r2SCAN+rVV10 run on wurtzite Al0.67Sc0.33N co-doped with Ca (4.17% of cation sites) and Hf (4.17% of cation sites), zero stress, one Al28Sc16Hf2Ca2N48 special quasirandom structure (SQS) finished: density = 3.747 g/cm³, effective polar phonon frequency (perpendicular to c) = 593 cm-1, effective polar phonon frequency (along c) = 476 cm-1
ωB97M-V//ωB97X-D3(BJ) run on gas-phase dissociation YCl3(NCMe)⁻ (rearranged) → YCl2(NCMe)⁻ (rearranged) + Cl, NCMe: acetonitrile (remark: not checked against measurements) finished: dissociation energy at 0 K = 3.12 eV
LAK ΔSCF on r2SCAN geometries run on amorphous In-Ga oxide (In:Ga = 2:1), O atom (of a hydroxyl; neighbours In at 2.10 Å (which has 6 O), In at 2.12 Å (6 O); H at 0.982 Å; 0.98 Å from the defect) at interstitial H (charge +1; as a hydroxyl; nearest metals In at 2.5 Å, In at 2.5 Å, In at 2.6 Å, In at 2.9 Å and Ga at 3.0 Å) (remark: a learned potential made the glass; without the cell's charged background, about 0.2 eV higher per unit of positive charge) finished: core-level O 1s binding-energy shift (relative to its element's mean in the defect-free film) = 1.01 eV
r²SCAN run on amorphous GaZnO_x (Ga/Zn = 1/2), Zn atom (bonded to 4 O; 2.42 Å from the defect) at interstitial H (charge +1; as a hydroxyl; nearest metals Zn at 2.3 Å, Zn at 2.4 Å, Ga at 2.5 Å, Zn at 2.5 Å and Zn at 2.5 Å) (remark: not checked against measurements; a learned potential made the glass; without the cell's charged background, about 0.2 eV higher per unit of positive charge; with the core hole its sign may differ) finished: initial-state Zn 1s binding-energy shift (relative to its element's mean in the defect-free film) = 0.59 eV, initial-state Zn 1s binding-energy shift (relative to the same atom without the defect) = 0.55 eV
r2SCAN on r2SCAN+rVV10 geometries run on α-cristobalite SiO2(101) with 4.9 single silanols per nm², O atom (in C2H7O3Si; bonded to O and Si) of the adsorbed product of the step O-SiHMe2* + O3 → O-SiMe2(OOOH)* (earlier: SiH2Me2 binds at O-H and loses H as H2), coverage 0.61 per nm² (remark: the product may have lower forms) finished: Bader charge of O (ground state) = -0.81 e, Bader charge of O (with the core hole, counting its charge) = -0.44 e, adsorbate's gain of Bader electrons with the core hole (which overstates the charge transfer) = 0.09
HSE06 on r2SCAN geometries run on heavily hafnium-doped GaAs (F-43m, 1.4×10²¹ dopant atoms/cm³ on 6.25% of the gallium sites), neutral dopants in a periodic supercell, undoped r2SCAN lattice parameters, without SOC (remark: not checked against measurements) finished: mean energy of the lowest minority-spin Hf d level in the conduction band (above the valence band edge) = 2.21 eV, bottom of the lowest minority-spin Hf d level in the conduction band (above the valence band edge) = 2.14 eV, top of the lowest minority-spin Hf d level in the conduction band (above the valence band edge) = 2.28 eV, filling of the lowest minority-spin Hf d level in the conduction band = 0.0 %, share on Hf of the lowest minority-spin Hf d level in the conduction band = 40 %
RPBE//rev-vdW-DF2 run on hydrogen loss from adsorbed CH3CHCHC (CH3CHCHC* → CH2CHCHC* + H*) on the Ni/Si-terminated NiSi(010) slab with bulk axes b < a < c (remark: not checked against measurements) finished: reaction energy (each species adsorbed separately) = 0.15 eV
PBEsol ΔSCF on HSE06 geometries run on monoclinic HfO2(001)/amorphous SiO2 stack, O atom (bonded to 1 Si at 1.62 Å and 2 Hf at 2.19 to 2.23 Å; 2.3 Å from the defect's centre; at the interface) at an O vacancy (charge +1; spin moment 1 μB; 0.7 Å into the monoclinic HfO2 from the interface) in a stack (remark: atoms' shifts narrowly missed their lab check; one small model of the interface; the mean of any spin-split line) finished: core-level O 1s binding-energy shift (relative to the mean line inside the monoclinic HfO2 without the defect) = 1.37 eV
r²SCAN run on amorphous GaZnO_x (Ga/Zn = 1/5), Zn atom (neighbours O at 1.92, 1.96 and 1.99 Å; H at 1.61 Å; nearest metal Zn at 2.84 Å; 1.61 Å from the defect) at an O vacancy holding two H (charge 0; as two H on metals; the missing O was bonded to 4 Zn; nearest metals Zn at 1.6 Å, Zn at 2.1 Å, Zn at 2.1 Å, Zn at 2.7 Å and Zn at 3.5 Å) (remark: not checked against measurements; a learned potential made the glass; includes a lasting rearrangement of the glass; with the core hole its sign may differ) finished: initial-state Zn 1s binding-energy shift (relative to its element's mean in the defect-free film) = 0.39 eV, initial-state Zn 1s binding-energy shift (relative to the same atom without the defect) = 0.46 eV
r²SCAN run on amorphous InGaO_x (In/Ga = 3/1), O atom (bonded to 3 In; 2.75 Å from the defect) at an O vacancy holding two H (charge 0; as two H on metals; the missing O was bonded to 4 In; nearest metals In at 2.2 Å, In at 2.2 Å, In at 2.2 Å, In at 2.4 Å and In at 3.7 Å) (remark: not checked against measurements; a learned potential made the glass; with the core hole its sign may differ) finished: initial-state O 1s binding-energy shift (relative to its element's mean in the defect-free film) = -0.32 eV, initial-state O 1s binding-energy shift (relative to the same atom without the defect) = 0.10 eV
PBE0-D3(BJ)//ωB97X-D3(BJ) run on the gas-phase silylation NiCl2 + Si2Cl6 → Ni(SiCl3)Cl + SiCl4 (remark: not checked against measurements; an atom bridges the metal and another atom in the product) finished: reaction enthalpy at 298 K = 20.2 kJ/mol
HSE06 on r2SCAN geometries run on amorphous InGaO_x (In/Ga = 1/2), O atom (bonded to 1 In and 2 Ga at 1.82 to 2.15 Å), pristine, quenched model 4 (remark: such values missed their lab check; a learned potential made the glass) finished: quadrupole coupling C_Q of ¹⁷O = 5.13 MHz
PBE0-D3(BJ)//ωB97X-D3(BJ) run on gas-phase electron-impact dissociative ionization LaCl2(NiPr2) + e⁻ → NiPr2⁺ (rearranged) + LaCl2 + 2e⁻ (remark: not checked against measurements) finished: thermochemical threshold energy at 0 K = 8.30 eV
r²SCAN run on SnO2 (tetragonal, P42/mnm) with 2.08% I occupancy of the O site (1.1×10²¹ cm⁻³), periodic neutral doping, host r2SCAN lattice, single mirror plane at the site, without spin-orbit coupling (remark: not checked against measurements; another form is close in energy, and other methods may prefer it) finished: band velocity relative to the undoped band's (corrected for the array's band folding, at the Fermi surface) = 0.99, spectral weight kept by the unfolded band (at the Fermi surface) = 91 %, share of the band on I (at the Fermi surface) = 2.6 %, share of the band on the replaced atom before doping (at the Fermi surface) = 1.0 %
rev-vdW-DF2 run on HCOO/Ir(100) (remark: this method missed its lab check) finished: formation energy (against H2O(g), CH4(g) and H2(g)) = 0.96 eV
r2SCAN-D4//ωB97X-D3(BJ) run on gas-phase ion-pair formation e⁻ + SnCl3(NMe2) → SnCl3⁻ + NMe2⁺ (rearranged) + e⁻ (remark: not checked against measurements) finished: thermochemical threshold energy at 0 K = 4.19 eV